DFT results

compound, space group, system, theory, remark, result
the reaction CF2O* → CF2* + O* on W(110), -, -, rev-vdW-DF2, -, "breaking O-C bond distance at the TS 1.69 Å; ν_imag of the transition state (magnitude, slab frozen) 359 cm-1; net Bader charge of the adsorbate at the transition state -1.26 e; ZPE(TS) − ZPE(reactant state) -0.02 eV"
amorphous In-Zn oxide (In:Zn = 1:3), -, "O atom (neighbours Zn at 1.84 Å (which has 3 O), Zn at 2.01 Å (4 O), Zn at 2.08 Å (4 O), Zn at 2.35 Å (5 O); 3.54 Å from the defect) at an O vacancy (charge +2; the missing O was bonded to 1 In and 3 Zn; nearest metals In at 2.1 Å, Zn at 2.3 Å, Zn at 2.7 Å, Zn at 3.1 Å and Zn at 3.2 Å)", LAK with a full core hole on r2SCAN geometries, such values missed their lab check; a learned potential made the glass, chemical shift of the O K absorption edge onset vs. the same atom with the defect absent -0.48 eV; defect-induced shift of the same atom's O K-edge absorption centroid -0.32 eV
abstraction HfCl₄(g) + H(g) → HfCl₃(g) + HCl(g), -, -, ωB97M-V//ωB97X-D3(BJ), this method missed its lab check on activation energies; strong spin-orbit coupling is left out, activation enthalpy at 298 K relative to the separated reactants on the doublet surface 70.0 kJ/mol
reaction [Ba(H₂O)₉]²⁺ + C₂H₃O₂⁻ ⇌ [Ba(C₂H₃O₂)(H₂O)₇]⁺ + 2 H₂O in aqueous solution, -, "ligand, in any protonation state: acetate", r2SCAN-D4/SMD//B3LYP-D4 with no outer waters, the same calculation in ωB97M-V/SMD missed its lab check; the method's mean absolute error on like measurements is 8.8 log units, log10 K_assoc at T = 25 °C 3.8
*CH₃CH₂OH → *CH₂CH₂OH + *H over Ru(0001), -, -, harmonic transition-state theory on rev-vdW-DF2, this method missed its lab check on barriers, "log10 of the forward rate coefficient in s⁻¹ at 200 °C 7.1; log10 of the forward rate coefficient in s⁻¹ at 300 °C 7.9; log10 of the forward rate coefficient in s⁻¹ at 400 °C 8.5; log10 kb (s⁻¹ per site, unit coverages) at 300 °C 5.8; log10 of the probability of reaction per surface impingement from the gas at 300 °C -1.5"
WN, Pm-3m, "Mo on W's site, rich limits set by the pure elements or spontaneous vacancies, ignoring other compounds", optB86b-vdW on r2SCAN geometries, not checked against measurements, dissolution energy of Mo from bulk Mo (W-rich) -0.03 eV; dissolution energy of Mo from bulk Mo (N-rich) -1.11 eV
baddeleyite-type HfO₂, -, "oxygen interstitial, charge +1, spin 1/2, about C1 symmetry, nucleus: Hf with 7 O at 2.05 to 2.26 Å, 3.22 Å from the atom with the most spin", r2SCAN on HSE06 geometries, -, integrated spin magnetization in the atom's Voronoi volume -0.001 electrons
gas-phase formation of AlH(NH₂NH)(CH₃) and CH₄ from AlH(CH₃)₂ and N₂H₄ by protonolysis, -, -, CCSD(T)//ωB97X-D3(BJ), the same calculation in ωB97M-V missed its lab check on activation energies, "Δ‡H at 298 K (singlet PES, referenced to separated reactants) 17.6 kJ/mol"
zinc-blende BN, -, "vacant boron site, charge -2, spin 1/2, about C3v symmetry, nucleus: B with 4 N at 1.47 to 1.60 Å, 3.06 Å from the atom with the most spin, mean of 6 alike", DD-PBE0 on HSE06 geometries, -, ¹¹B isotropic HFCC -2.14 MHz; A_dip(¹¹B) (A∥ = A_iso + 2A_dip) 0.67 MHz; CQ(¹¹B) -1.38 MHz; integrated spin magnetization in the atom's Voronoi volume -0.001 electrons
Zn at the Σ5 (210)[001] symmetric tilt grain boundary in fcc Rh, -, one solute atom per 0.81 nm², DFT (PBEsol), only its sign in r2SCAN was checked against measurements, "Rice-Wang change in work of separation per solute atom, solute at its most stable site on either fracture surface (negative if embrittling) -0.78 eV"
"HBr adsorption on NH₂- and H-covered Si(100)-2×1, one NH₂ and one H per dimer, all NH₂ on the same side of the row", -, "adsorbed as the whole molecule, 0.85 per square nanometre", r2SCAN+rVV10, "not checked against measurements; at best metastable, as a reacted form is lower in r2SCAN+rVV10", adsorption energy (negative if bound) -0.27 eV
CH₂CHCHCH₂_ads on molybdenum (110), -, -, RPBE//rev-vdW-DF2, the same calculation in rev-vdW-DF2 missed its lab check on binding energies, harmonic free energy of adsorption at 10 Pa and 200 °C -0.20 eV; harmonic free energy of adsorption at 10 Pa and 300 °C 0.09 eV; harmonic free energy of adsorption at 10 Pa and 400 °C 0.38 eV
wurtzite AlN with a La cation site fraction of 16.7% and every dopant column along c fully occupied, -, fully relaxed Al₄₀La₈N₄₈ supercell, DFT-LDA, the same calculation in r2SCAN+rVV10 missed its lab check, "basal-plane high-frequency permittivity ε∞,11, 3 ∥ c 5.57; high-frequency dielectric constant parallel to the c axis 5.48"
the gas-phase reaction [CuI]2 → 2 CuI, -, -, a collision-limit estimate on ωB97M(2)//PBE0-D3(BJ), not checked against measurements, log10 of the upper-bound first-order rate constant (s⁻¹) in the high-pressure limit at 200 °C -10.4; log10 of the upper-bound first-order rate constant (s⁻¹) in the high-pressure limit at 300 °C -5.6; log10 of the upper-bound first-order rate constant (s⁻¹) in the high-pressure limit at 400 °C -2.3
zinc-blende SiC, -, "vanadium substitutional on silicon, q = +1, no scattering by free electrons or holes", HSE06 (partly with r2SCAN force constants) + T-matrix and Boltzmann transport, "the same calculation in r2SCAN missed its lab check on dopants that give free carriers; the defect's scattering is probably a little low; may not be converged in the phonon mesh; from a small supercell, whose images affect the defect strongly", n_defect for a 10% reduction in κL at 300 K 7.5e+18 cm⁻³; n_defect for a 50% reduction in κL at 300 K 1.4e+20 cm⁻³
first intermediate in the aqueous cleavage of the Si-N bond of Si(NH2)2-NH in the ring Si(NH2)2NH(SiH2NH)2 (a cluster model of silicon nitride) by water, -, "3 further explicit waters, in pure water, associative path; at this point: adduct", ωB97M-V/SMD//B3LYP-D4, -, WBI(Si–N_leaving) 0.62; partial charge on the central Si from IAO population analysis 1.71 e; charge of the departing N atom in the intrinsic atomic orbital basis -1.17 e; Si-O Wiberg bond order (new bond) 0.65